DFT results

When a Be self-interstitial in BeCd3S4 (I-42m, tetragonal) is calculated with HSE06 (remark: further charges may be stable), the (+/2+) CTL above the VBM is 2.56 eV, the (+/2+) CTL below the CBM is 0.14 eV, the (0/+) CTL above the VBM is 2.67 eV and the donor ionization energy (0/+) is 0.04 eV.
When O on Cl's site in Cs2GeCl6 (Fm-3m) is calculated with HSE06, the (0/+) CTL above the VBM is 1.82 eV, the donor ionization energy (0/+) is 1.64 eV, the acceptor ionization energy (-/0) is 2.50 eV and the (-/0) CTL below the CBM is 0.97 eV.
We ran r2SCAN with HSE06 band edges on O vacancy in Bi3(TeO6)(BO3) (P63) (site 6c at 0.21 0.75 0.34) (remark: further charges may be stable) and found that its (0/2+) CTL above the VBM is 1.66 eV and its (0/2+) CTL below the CBM is 2.37 eV.
We ran r2SCAN with HSE06 band edges on a missing Zn atom in ordered Cd0.25Zn0.75S (P-43m, cubic) and found that its (0/2+) CTL above the VBM is 0.59 eV, its (0/2+) CTL below the CBM is 2.35 eV, its (2-/-) CTL above the VBM is 1.22 eV and its (2-/-) CTL below the CBM is 1.72 eV.
We ran r²SCAN on a complex of Sb on the Sn site and Al on the Sn site in rutile O2Sn (P42/mnm, tetragonal) and found that its (0/+) CTL above the VBM is -0.12 eV.
We ran HSE06 on interstitial H in BiTaO4 (Pnna) and found that its (-/+) CTL above the VBM is 3.64 eV and its (-/+) CTL below the CBM is 0.81 eV.
We ran DD-RSH-CAM on a S self-interstitial in BiCuS2 (Pnma, orthorhombic) and found that its (0/+) CTL above the VBM is 0.24 eV, its donor ionization energy (0/+) is 1.23 eV, its (2-/0) CTL above the VBM is 1.43 eV and its (2-/0) CTL below the CBM is 0.04 eV.
We ran DD-RSH-CAM on a missing O atom in C12H6Li2O4 (P21/c, monoclinic) (site 4e at 0.1 0.67 0.57) and found that its (+/2+) CTL above the VBM is 0.43 eV, its (+/2+) CTL below the CBM is 4.06 eV, its (0/+) CTL above the VBM is 2.40 eV and its donor ionization energy (0/+) is 2.10 eV.
We ran r2SCAN with HSE06 band edges on a Hg self-interstitial in Hg2S3Zn (Cmc21, orthorhombic) (remark: further charges may be stable) and found that its (+/2+) CTL above the VBM is 1.23 eV, its (+/2+) CTL below the CBM is 0.02 eV, its (0/+) CTL above the VBM is 1.25 eV and its donor ionization energy (0/+) is 0.01 eV.
We ran HSE06 on a missing Y atom in cubic pyrochlore Ge2O7Y2 and found that its (0/3+) CTL above the VBM is 0.89 eV and its (0/3+) CTL below the CBM is 4.30 eV.
We ran DD-RSH-CAM on a missing O atom in AlAsO4 (P3121, trigonal) (site 6c at 0.11 0.7 0.28) (remark: further charges may be stable) and found that its (0/2+) CTL above the VBM is 4.17 eV and its (0/2+) CTL below the CBM is 5.11 eV.
When a missing Ca atom in Al2Ca2Hf2O9 (Pbcn, orthorhombic) is calculated with HSE06, the (2-/-) CTL above the VBM is 1.32 eV and the (2-/-) CTL below the CBM is 5.53 eV.